Calculated properties

r2SCAN predicts that Na on Sn's site next to interstitial H in α-SnO in P4/nmm (charge 0) (remark: such values missed their lab check, which had only other elements) has a Sn 3d XPS binding energy shift from the pristine host (initial-state approximation, one atom 2.9 Å away from the defect center) of -0.02 eV, a Sn 3d XPS binding energy shift from the pristine host (initial-state approximation, one atom 3.2 Å away from the defect center) of 0.09 eV, a Sn 3d XPS binding energy shift from the pristine host (initial-state approximation, one atom 3.3 Å away from the defect center) of -0.09 eV, a Sn 3d XPS binding energy shift from the pristine host (initial-state approximation, one atom 3.4 Å away from the defect center) of -0.15 eV, a Sn 3d XPS binding energy shift from the pristine host (initial-state approximation, one atom 3.7 Å away from the defect center) of 0.13 eV and a Sn 3d XPS binding energy shift from the pristine host (initial-state approximation, one atom 3.9 Å away from the defect center) of -0.21 eV.